Experiment gives the interface of GaAs with Al2O3 a valence band offset of 3.67 eV (GaAs's edge is the higher, film, HR-XPS core-level). r2SCAN with dielectric-dependent hybrid r2SCAN band edges predicts that the Al₂O₃/GaAs(100) interface (remark: a learned potential made the glass; this method failed its lab check) has a valence-band offset ΔEv (barrier for holes) of 3.76 eV and a barrier from the valence band of GaAs to the conduction band of Al₂O₃ of 3.60 eV.